First-principles data

We ran PBEsol on CrGe2 in P6222, No. 180 (on the lattice of CrSi2) and found that its lowest optical phonon at the zone centre (negative if imaginary) is 146.9 cm⁻¹.
We ran mBJ on β-Co2As2O7 in C2/m, No. 12 (at 15 GPa) and found that its magnetic moment is 0.55 μB/atom.